DFT results

With r2SCAN+rVV10, we obtain for the band of the rock of SiH2 bonded to I and O (mixed with the twist of SiH2 bonded to I and O; skeletal bend at SiH2 bonded to I and O; one mode per cell) at the reacting site before the step O-SiH2I* + H2O → O-SiH2(OH)* + HI (earlier: SiH2I2 binds at O-H and loses I as HI) on hydroxylated (101) face of α-cristobalite SiO₂ with 4.9 OH nm⁻² present as single silanols (cell covering 1.6 square nanometres) (remark: not checked against measurements) an I_IR per cell (E ⊥ surface) of 2.7 km/mol.

Calculations on the band of the wag of NH2 bonded to Hf and Si (one mode per cell) at the reacting site after the step N-H* + Hf(NEtMe)4 → N-Hf(NEtMe)3* + HNEtMe on (0001) surface of β-Si₃N₄ bearing 6.0 NH₂ and 6.0 NH per square nanometer (cell covering 1.5 square nanometres) with rev-vdW-DF2 (remark: not checked against measurements; the product may have lower forms) yield an I_IR per cell (E ⊥ surface) of 25 km/mol.

Calculations on the band of the rock of GeH3 bonded to Ge (mixed with the rock of GeH3 bonded to Si; 2 modes per cell) at the reacting site after the step Ge2H6(g) → GeH3* + GeH3* (at neighbouring atoms of two dimers in one row (bare Si and bare Ge)) on otherwise H-terminated Si(001)-2×1 (cell covering 2.4 square nanometres) with r2SCAN+rVV10 (remark: not checked against measurements; this method's intensities are noisy on Si and Ge, and weak ones by twofold or more; the product may have lower forms) yield an I_IR per cell (E ⊥ surface) of 2.9 km/mol.

With rev-vdW-DF2, we obtain for the band of the torsion of OH2 bonded to Ga (mixed with the bend of OH bonded to Ga; the highest in wavenumber of 3 such; one mode per cell) on OH/H₂O-terminated GaN(0001) (3:1 ratio, all surface Ga atoms capped) (cell covering 1.0 square nanometres) (remark: not checked against measurements; the slab has an unscreened polarization field) an I_IR per cell (E ⊥ surface) of 0.1 km/mol.

With r2SCAN+rVV10, we obtain for the band of the antisymmetric C-H stretch of CH3 bonded to N (the higher in wavenumber of 2 such; 3 modes per cell) at the reacting site after the step O-H* + Hf(NMe2)4 → O-Hf(NMe2)3* + HNMe2 on Ge(100)-(2×1), with one OH and one H on each dimer, and every OH on the same side of the row (1.3 nm² cell) (remark: not checked against measurements; this method's intensities are noisy on Si and Ge, and weak ones by twofold or more; the product may have lower forms) an I_IR per cell (E ⊥ surface) of 6.0 km/mol.

With DFT-PBEsol, we obtain for the band of the Al-O stretch of OH bonded to two Al (mixed with the motion of the slab's own bonds; 2 modes per cell) at the reacting site after the step O-H* + O-HfCl3* → (O)2HfCl2* + HCl (earlier: HfCl4 binds at O-H and loses Cl as HCl) on hydroxylated α-Al₂O₃(0001) (15.3 bridging OH/nm²) (cell covering 1.4 square nanometres) (remark: not checked against measurements; the product may have lower forms; less sure, as it couples to atoms that were held) an I_IR per cell (E ⊥ surface) of 19 km/mol.

With DFT-PBEsol, we obtain for the band of the bend of OH bonded to two Hf (the 3rd highest in wavenumber of 4 such; one mode per cell) at the reacting site after the step O-H* + SiMe3(NMe2) → O-SiMe3* + HNMe2 on hydroxylated monoclinic HfO2(-111), with 2.3 terminal OH and 2.3 bridging OH per nm² (1.3 nm² cell) (remark: not checked against measurements; the product may have lower forms; rough, from few k-points) an in-plane infrared intensity I_x + I_y per cell of 170 km/mol.